crystal & space group & system & theory & remark & result \\
\hline
VNbO$_{5}$ & Pnma & Zr at the vanadium position ($\mathrm{Zr_{V}}$), 1 out of 4 & vdW-DF-C09 & doubtful & net magnetic moment of the simulation cell (spin only) 0.497 Bohr magnetons; maximum spin magnetic moment on a single atom 0.054 Bohr magnetons \\
L12-ordered Pt$_{3}$Cr & - & Re at the Cr position ($\mathrm{Re_{Cr}}$), 1 out of 8 & DFT-r2SCAN & - & near-Fermi-level density of states (DOS, window half-width ≈ 0.4 eV) 1.004 states/eV per atom; spin polarisation in the vicinity of the Fermi level 48.60 %; net magnetic moment of the simulation cell (spin only) 22.79 Bohr magnetons; maximum spin magnetic moment on a single atom 3.325 Bohr magnetons \\
Co4AgAl5 & P4/mmm & - & PET-OMat-S (machine-learned potential) & - & bulk modulus 144 GPa \\
Sn$_{6}$Au$_{3}$Ni$_{2}$Co & C2/m & Pd at the Ni position ($\mathrm{Pd_{Ni}}$), with 16.7% palladium & DFT-PBEsol & - & near-Fermi-level density of states (DOS, window half-width ≈ 0.4 eV) 0.479 states/eV per atom \\
Ir$_{4}$BaSi$_{4}$ & I4/m & - & rSCAN & - & near-Fermi-level density of states (DOS, window half-width ≈ 0.4 eV) 0.258 states/eV per atom \\
Ga$_{5}$Mn$_{2}$ & P4/mbm & Cr at the Mn position ($\mathrm{Cr_{Mn}}$), 1 out of 12 & DFT-PBEsol & - & energy of substitution 0.29 eV \\
Zn$_{3}$Cu$_{2}$Au$_{4}$ & C2/m & - & PET-MAD-S 1.6 (machine-learned potential) & - & lowest q = 0 optical phonon frequency ν$_{opt}$ (minus sign if imaginary) 47.02 1/cm \\
MgSnP & P4/nmm & (100) surface, 13.1 Å film & DFT-HSE06 & doubtful: it includes the strain energy of another functional's geometry & surface energy per unit area 0.47 J/m2 \\
(10$\bar{1}$1) Ga$_{3}$Ag$_{3}$Mg surface & R$\bar{3}$m & 12.6 Å thick film & DFT-r2SCAN & doubtful & near-Fermi-level density of states (DOS, window half-width ≈ 0.2 eV) 0.265 states/eV per atom \\
Cu$_{12}$AgNiGe$_{2}$ & Imm2 & - & DFT-PBEsol & - & mean atomic volume 12.0 Å^3/atom \\
(101) CoLaAs$_{2}$ surface & P4/nmm & 10.9 Å thick film & PET-OMat-S (machine-learned potential) & - & surface energy per unit area 0.71 J/m2 \\
ZrNbCAs & P-3m1 & - & DFT-HSE06 & - & computed band-gap energy 0.00 eV \\
(100) RhLaSiN surface & P4/nmm & 5.9 Å thick film & DFT-r2SCAN & - & near-Fermi-level density of states (DOS, window half-width ≈ 0.2 eV) 0.595 states/eV per atom \\
ScLaO$_{2}$S & Cmcm & - & DFT-HSE06 & - & computed band-gap energy 3.57 eV \\
Sr2AgZn4Ga3 & P-4m2 & neutral Ag-on-Zn antisite (site 3 of 3), 30-atom cell & GAM & - & near-Fermi-level density of states (DOS, window half-width ≈ 0.4 eV) 0.438 states/eV per atom \\
LaMoO4 & C2/c & (010) surface, 11.4 Å film & DFT-HSE06 & - & computed band-gap energy 1.21 eV \\
AuPd$_{5}$ & C2/m & neutral C interstitial ($\mathrm{C_{i}}$), 36-atom supercell, Au-rich conditions & PET-OMat-S (machine-learned potential) & - & E$_{form}$ 0.54 eV \\
FeZn$_{11}$Hg$_{6}$Se$_{18}$ & P31m & - & DFT-r2SCAN & doubtful: the moment doesn't fit the electron count, so bands are partly filled on this k-mesh & computed max. energy gap near E$_{F}$ 0.305 eV; computed occupied-unoccupied gap 0.000 eV \\
Li3Tl & Fm-3m & neutral Li vacancy (next to 8 Li), 32-atom cell & TASK & - & near-Fermi-level density of states (DOS, window half-width ≈ 0.4 eV) 0.346 states/eV per atom \\
Rh$_{2}$TaMg & I4/mmm & neutral Rh vacancy ($\mathrm{V_{Rh}}$), 32-atom supercell, elemental reference states & DFT-PBEsol & - & E$_{form}$ 2.68 eV \\
ordered Sc$_{1.5}$Al$_{0.5}$N & P6$_{3}$/mmc & - & DFT-r2SCAN & - & lattice constant a 3.196 Å; lattice constant c 19.71 Å \\
(001) IrPTe surface & P2$_{1}$3 & 15.1 Å thick film & DFT-r2SCAN & - & surface energy per unit area 1.19 J/m2 \\
(010) Ga$_{2}$Ni$_{2}$Sr surface & Fddd & 7.8 Å thick film & DFT (LDA) & - & work function Φ 3.75 eV \\
ScZrRh2 & P4/mmm & Ti substituting for Sc, 1 in 8 & r2SCAN+SOC & doubtful: it includes the strain energy of another functional's geometry & energy of substitution 0.81 eV \\
Al$_{2}$GaInP$_{4}$ & Amm2 & Ti at the In position ($\mathrm{Ti_{In}}$), 1 out of 4 & DD-r2SCANH & doubtful & computed max. energy gap near E$_{F}$ 1.367 eV \\
Al$_{2}$GaInO$_{6}$ & R3m & Zn at the In position ($\mathrm{Zn_{In}}$), 1 out of 4 & DFT-r2SCAN & - & net magnetic moment of the simulation cell (spin only) 1 Bohr magnetons; maximum spin magnetic moment on a single atom 0.126 Bohr magnetons \\
ordered W$_{0.5}$Mo$_{0.5}$O$_{3}$ & Pm & 2D sheet, number of layers: 2 & HSE06@PBE & - & computed lowest direct band-gap energy E$_{dir}$ 3.374 eV \\
As$_{2}$O$_{3}$ (arsenic trioxide) & - & neutral O vacancy ($\mathrm{V_{O}}$) (site 2 of 3) in a sheet, periodic cell with 20 atoms & DFT (LDA) & - & VBM depth below vacuum 5.33 eV \\
PtIr$_{3}$Ca$_{2}$Si$_{4}$ & C222 & Al at the Si position ($\mathrm{Al_{Si}}$) (site 2 of 3), 1 out of 12 & DFT-r2SCAN & - & near-Fermi-level density of states (DOS, window half-width ≈ 0.4 eV) 0.438 states/eV per atom \\
Ga$_{2}$CuHf$_{6}$ & P$\bar{6}$2m & - & DFT-PBEsol & - & near-Fermi-level density of states (DOS, window half-width ≈ 0.4 eV) 0.924 states/eV per atom \\
(10$\bar{1}$0) Pt$_{2}$IrY$_{3}$Mg$_{3}$ surface & P$\bar{6}$2m & 6.3 Å thick film & HISS & - & computed band-gap energy 0.00 eV \\
(110) InNiCoHf surface & F$\bar{4}$3m & 4.4 Å thick film & DFT-PBEsol & - & near-Fermi-level density of states (DOS, window half-width ≈ 0.2 eV) 0.870 states/eV per atom; maximum spin magnetic moment on a single atom 0.000 Bohr magnetons \\